Simulation summary

* Cu4Ga2N (space group I41/amd): DFT (r2SCAN) D_calc 7.584 g/cm3, mean NN distance 2.226 Å, lattice constant a 3.689 Å, c-axis lattice parameter 26.23 Å, mean distance between the Cu site and its first-shell neighbors 2.077 Å
* antiperovskite La3InN, +3% equibiaxial strain in (001): DFT (r2SCAN) D_calc 6.398 g/cm3, mean NN distance 2.801 Å, d_min(La–first shell) 2.528 Å, longest La–neighbour distance in the first coordination sphere 2.646 Å, lattice strain perpendicular to the (001) planes -1.608 % [observed: unstrained La3InN (cubic, Pm-3m): density 6.821 g/cm³ (calculated from X-ray lattice parameter)]